Calculated properties

crystal, symmetry, functional, E_f [eV per atom]
AgInGe2O6, R-3, MACE-MPA-0 (machine-learned potential), -1.44